First-principles data

PBEsol ΔSCF on HSE06 geometries run on SiO2-on-silicon system with (110) substrate orientation, Si atom (bonded to 3 Si at 2.35 to 2.41 Å; 2.1 Å from the defect's centre; 8.7 Å into the Si from the interface) at a Si vacancy (charge -1; spin moment 1 μB; 8.6 Å into the Si from the interface) in a stack (remark: atoms' shifts narrowly missed their lab check; one small model of the interface; the frozen core made Si's shifts 12% too large in test molecules) finished: initial-state contribution to the Si 2p core-level shift relative to the mean line position inside the defect-free Si = -0.41 eV, core-hole relaxation contribution to the Si 2p photoelectron binding-energy shift, with zero at the mean line inside the defect-free silicon = -0.40 eV